Computed values

According to GGA-PBEsol, ordered MoSe$_{1.75}$Te$_{0.25}$ in No. 8 has a volume of 21.8 Å³/atom.
According to GGA-PBEsol, SnP (tin monophosphide) in No. 187 has an energy of formation of 0.08 eV/atom.
According to PET-OMat-S+D3(BJ) (machine-learned potential), Sb$_2$S$_3$ (diantimony trisulfide) in No. 166 has a shear modulus (Hill average) of 19.92 GPa, a Young's modulus (Hill average) of 50.99 GPa, an elastic constant C11 of 81.45 GPa, an elastic constant C12 of 29.43 GPa, an elastic constant C13 of 24.61 GPa and an elastic constant C33 of 44.23 GPa.
At the GGA-PBEsol level, Y$_2$Al$_5$N$_7$ in No. 166 shows a mean electron mass of 0.39 m_e.
At the r²SCAN level, SnSiO4 in Cmmm (+6.75% shear strain between [001] and [010]) shows a mean electron mass of 0.30 m_e.
According to PBE+rVV10L, a sheet of ZrTiS2Se2 (+1% uniaxial strain in its plane, at right angles to a shortest lattice vector) has a theoretical band gap of 0.00 eV.
According to PBE0@PBE, ordered LiCl$_{0.8}$Br$_{0.2}$ in No. 71 (at 10 GPa) has a theoretical smallest direct gap of 8.286 eV.
At the r²SCAN level, CrSeTe in No. 156 (+2.25% shear strain between [0001] and [11-20]) shows a net moment of 0.82 μB/atom.